Simulation summary

Within r²SCAN, Ta at the Σ13 (510)[001] symmetric tilt grain boundary in bcc Mo (Mo-site substitution, d = 3.5 Å from the GB plane, GB area per solute 0.76 nm²) (remark: this method missed its lab check) is found to have a segregation energy relative to a substitutional site in bulk Mo (negative = favorable segregation) of 0.03 eV. The reaction Si-H* + BCl3 → Si-Cl* + BHCl2 on H/Si(100)-(2×1) at one H per dimer atom (A = 1.18 nm² per cell) was studied in rev-vdW-DF2//r2SCAN+rVV10 (remark: r2SCAN+rVV10 missed its lab check on barriers), where its Ea from the adsorbed state equals 0.54 eV and its ETS − E(separated reactants) equals 0.28 eV.